Simulation summary

Au8Sn3 (C2/m) by r2SCAN -> permittivity at 633 nm (ε1) -15, permittivity at 633 nm (ε2) 20
Au2InSn (Pm) by r2SCAN -> permittivity at 633 nm (ε1) -27, permittivity at 633 nm (ε2) 19
Y4Se7 (P-42m) by r2SCAN -> permittivity at 633 nm (ε1) 4.5, permittivity at 633 nm (ε2) 1.0
NbVMoRu (F-43m) by r2SCAN -> permittivity at 633 nm (ε1) -1.9, permittivity at 633 nm (ε2) 34
NbWPd6 (Pmm2) by r2SCAN -> permittivity at 633 nm (ε1) 8.5, permittivity at 633 nm (ε2) 31
VRhIrGa (I-4m2) by r2SCAN -> permittivity at 633 nm (ε1) 17, permittivity at 633 nm (ε2) 31
Sc2Ir3Si4 (Cmce) by r2SCAN -> permittivity at 633 nm (ε1) 1.0, permittivity at 633 nm (ε2) 15
MgFePt2 (P4/mmm) by r2SCAN -> permittivity at 633 nm (ε1) -0.63, permittivity at 633 nm (ε2) 37